Calculated properties

Calculations on a P vacancy (VP) in monoclinic GeP (4i position, fractional coordinates 0.34, 0, 0.95) with r2SCAN+rVV10 with HSE06 band edges (remark: further charges may be stable) yield an unpaired-spin count for q = 0 of 1, an unpaired-spin count for q = -1 of 0.00 and an unpaired-spin count for q = -2 of 1.
Calculations on a N atom occupying a S lattice site (NS) in BaGe4Rh2S6 (Pbca, #61) (on the 8c site with fractional coordinates (0.01, 0.11, 0.96)) with r2SCAN with HSE06 band edges (remark: further charges may be stable) yield an unpaired-spin count for q = 0 of 1 and an unpaired-spin count for q = -1 of 0.00.
With r2SCAN with HSE06 band edges, we obtain for a Sn atom occupying an In lattice site (SnIn) in tetragonal In2S3 (on the 8c site with fractional coordinates (0, 0, 0)) (remark: further charges may be stable) an unpaired-spin count for q = +1 of 0.00 and an unpaired-spin count for q = 0 of 1.
Calculations on Al on Mg's site in MgSe2O5 (Pbcn) with r2SCAN with HSE06 band edges yield an unpaired-spin count for q = +1 of 0.00, an unpaired-spin count for q = 0 of 1 and an unpaired-spin count for q = -1 of 0.00.
With r2SCAN with HSE06 band edges, we obtain for a N atom occupying a S lattice site (NS) in AuBaFS (Cmme, #67) an unpaired-spin count for q = 0 of 1 and an unpaired-spin count for q = -1 of 0.00.
With r2SCAN with HSE06 band edges, we obtain for Li on Ca's site in CaTiTeO6 (P312) an unpaired-spin count for q = +2 of 1, an unpaired-spin count for q = +1 of 0.00, an unpaired-spin count for q = 0 of 1 and an unpaired-spin count for q = -1 of 0.00.
Calculations on a Si atom occupying a B lattice site (SiB) in B2CsNbO6 (Pmn2_1, #31) with r2SCAN with HSE06 band edges yield an unpaired-spin count for q = +1 of 0.00, an unpaired-spin count for q = 0 of 1 and an unpaired-spin count for q = -1 of 0.00.
With r2SCAN with HSE06 band edges, we obtain for K on Ba's site in BaSi7P10 (P1) (remark: further charges may be stable) an unpaired-spin count for q = 0 of 1 and an unpaired-spin count for q = -1 of 0.00.
Calculations on N on O's site in BiAsO4 (P21/c) (site 4e at 0.36 0.6 0.03) with r2SCAN with HSE06 band edges yield an unpaired-spin count for q = +1 of 2, an unpaired-spin count for q = 0 of 1 and an unpaired-spin count for q = -1 of 0.00.
Calculations on C on N's site in Al3O3N (R-3m) with r2SCAN with HSE06 band edges yield an unpaired-spin count for q = +3 of 0.00, an unpaired-spin count for q = +1 of 2, an unpaired-spin count for q = 0 of 1 and an unpaired-spin count for q = -1 of 0.00.
Calculations on a C interstitial (C_{i}) in 4H-CSi with r2SCAN with HSE06 band edges yield an unpaired-spin count for q = +2 of 0.00, an unpaired-spin count for q = +1 of 1, an unpaired-spin count for q = 0 of 2, an unpaired-spin count for q = -1 of 1 and an unpaired-spin count for q = -2 of 0.00.
Calculations on a La-on-Sn antisite defect (LaSn) in La2S5Sn (Pbam, #55) with r2SCAN with HSE06 band edges (remark: further charges may be stable) yield an unpaired-spin count for q = 0 of 1 and an unpaired-spin count for q = -1 of 0.00.
Calculations on a Li atom occupying a Cd lattice site (LiCd) in Cd2Se3Zn (Imm2, #44) with r2SCAN+rVV10 with HSE06 band edges (remark: further charges may be stable) yield an unpaired-spin count for q = 0 of 1 and an unpaired-spin count for q = -1 of 0.00.
Calculations on a Zr interstitial (Zr_{i}) in Ba4O10Zr3 (I4/mmm, #139) with r2SCAN with HSE06 band edges yield an unpaired-spin count for q = +4 of 0.00 and an unpaired-spin count for q = +3 of 1.
Calculations on Zn at an interstitial site (Zn_{i}) in quartz (O2Si) (P3_221, #154) with r2SCAN with HSE06 band edges (remark: further charges may be stable) yield an unpaired-spin count for q = +2 of 0.00, an unpaired-spin count for q = +1 of 1 and an unpaired-spin count for q = 0 of 0.00.
Calculations on a Cu vacancy (VCu) in sulvanite-type Cu3S4Ta with r2SCAN with HSE06 band edges yield an unpaired-spin count for q = 0 of 1 and an unpaired-spin count for q = -1 of 0.00.
Calculations on a C atom occupying an O lattice site (CO) in calcite-type BO3Sc with r2SCAN with HSE06 band edges yield an unpaired-spin count for q = -2 of 0.00.
With r2SCAN with HSE06 band edges, we obtain for an In atom occupying a Cd lattice site (InCd) in CdS2Zn (Pna2_1, #33) (remark: further charges may be stable) an unpaired-spin count for q = +1 of 0.00 and an unpaired-spin count for q = 0 of 1.
With r2SCAN with HSE06 band edges, we obtain for S vacancy in kesterite Ag2ZnGeS4 (I-4) an unpaired-spin count for q = +2 of 0.00, an unpaired-spin count for q = +1 of 1 and an unpaired-spin count for q = 0 of 0.00.
With r2SCAN+rVV10 with HSE06 band edges, we obtain for a Te vacancy (VTe) in Rb2ScTe4Y (P2/m, #10) (crystallographic site 2n, (x, y, z) = (0.28, 0.5, 0.31)) (remark: further charges may be stable) an unpaired-spin count for q = +2 of 0.00 and an unpaired-spin count for q = +1 of 1.
With r2SCAN+rVV10 with HSE06 band edges, we obtain for a Sn atom occupying an In lattice site (SnIn) in AlInMgTe4 (I-4, #82) an unpaired-spin count for q = +1 of 0.00, an unpaired-spin count for q = 0 of 1 and an unpaired-spin count for q = -1 of 0.00.
Calculations on a S vacancy (VS) in S3SiTl2 (P-1, #2) (2i position, fractional coordinates 0.13, 0.51, 0.23) with r2SCAN+rVV10 with HSE06 band edges (remark: further charges may be stable) yield an unpaired-spin count for q = +2 of 0.00, an unpaired-spin count for q = +1 of 1, an unpaired-spin count for q = 0 of 0.00 and an unpaired-spin count for q = -2 of 0.00.
With r2SCAN with HSE06 band edges, we obtain for interstitial H in AgBiSCl2 (Cmcm) an unpaired-spin count for q = +1 of 0.00, an unpaired-spin count for q = 0 of 1 and an unpaired-spin count for q = -1 of 0.00.
Calculations on Cr on Mo's site in ErMoO4Cl (C2/m) with r2SCAN with HSE06 band edges (remark: further charges may be stable) yield an unpaired-spin count for q = 0 of 0.00, an unpaired-spin count for q = -1 of 1 and an unpaired-spin count for q = -2 of 2.
Calculations on an O vacancy (VO) in BaO7Pr2Sc2 (P4_2/mnm, #136) (8j site at (0.31, 0.31, 0.29)) with r2SCAN with HSE06 band edges (remark: further charges may be stable) yield an unpaired-spin count for q = +2 of 0.00, an unpaired-spin count for q = +1 of 1 and an unpaired-spin count for q = 0 of 0.00.
Calculations on a Na-on-Hf antisite defect (NaHf) in NASICON-type As3Hf2NaO12 with r2SCAN with HSE06 band edges (remark: further charges may be stable) yield an unpaired-spin count for q = 0 of 1, an unpaired-spin count for q = -1 of 0.00, an unpaired-spin count for q = -2 of 1 and an unpaired-spin count for q = -3 of 0.00.
With r2SCAN with HSE06 band edges, we obtain for a Li atom occupying a Zn lattice site (LiZn) in BaO12Sn4Zn3 (Im-3, #204) an unpaired-spin count for q = +1 of 0.00, an unpaired-spin count for q = 0 of 1 and an unpaired-spin count for q = -1 of 0.00.
With r2SCAN with HSE06 band edges, we obtain for Ta on Sr's site in cubic SrTiO3 (Pm-3m) (remark: further charges may be stable; The perfect crystal gains by a distortion that a defect or a carrier set off in another calculation, so it is probably unstable at 0 K, and these numbers are for the undistorted form) an unpaired-spin count for q = +3 of 0.00 and an unpaired-spin count for q = +2 of 1.
With r2SCAN+rVV10 with HSE06 band edges, we obtain for a Li atom occupying a Hg lattice site (LiHg) in Cd3Cl8Hg (R-3m, #166) (remark: further charges may be stable) an unpaired-spin count for q = 0 of 1 and an unpaired-spin count for q = -1 of 0.00.
With r2SCAN with HSE06 band edges, we obtain for a F atom occupying an O lattice site (F_{O}) in wolframite-type InO4V (Wyckoff site 4g, x = 0.29, y = 0.4, z = 0.04) (remark: further charges may be stable) an unpaired-spin count for q = +1 of 0.00 and an unpaired-spin count for q = 0 of 1.
Calculations on N on O's site in scheelite-type KTcO4 (I41/a) with r2SCAN with HSE06 band edges yield an unpaired-spin count for q = +3 of 0.00, an unpaired-spin count for q = +2 of 1, an unpaired-spin count for q = +1 of 0.00, an unpaired-spin count for q = 0 of 1 and an unpaired-spin count for q = -1 of 0.00.
With r2SCAN+rVV10 with HSE06 band edges, we obtain for a Cr atom occupying a Na lattice site (CrNa) in AuNa2Sb (Cmcm, #63) an unpaired-spin count for q = +1 of 4 and an unpaired-spin count for q = 0 of 5.